First-principles data

Compound	Symmetry	System	Theory	Result
AlLaMgPb₂	P3m1, No. 156	-	LDA (VWN)	average DOS within approximately ±0.2 eV of the Fermi level 0.178 states/eV per atom
N₂NiY₂	I4/mmm, No. 139	-	HSE06	average DOS within approximately ±0.2 eV of the Fermi level 0.042 states/eV per atom
CuInSn	P4₂/mmc, No. 131	lattice fixed to that of AuInSn	r2SCAN	average DOS within approximately ±0.2 eV of the Fermi level 0.364 states/eV per atom; Drude plasma energy ħω_p averaged over directions 7.446 eV; intraband plasma frequency ωp (E ∥ ab) 7.536 eV; c-axis Drude plasma frequency 7.263 eV; (ρλ)_avg over directions 10.56 10⁻¹⁶ Ω m²; bulk resistivity × MFP, basal plane 10.36 10⁻¹⁶ Ω m²
delta′-niobium nitride	P6₃/mmc, No. 194	(11-20) plane strained biaxially by -0.5%	LDA	average DOS within approximately ±0.2 eV of the Fermi level 0.199 states/eV per atom; average electron speed at the Fermi level 5.018 10⁵ m/s; strain-induced change in total energy 1.330 meV/atom; average in-plane stress (σxx + σyy)/2 (tensile > 0) -3.697 GPa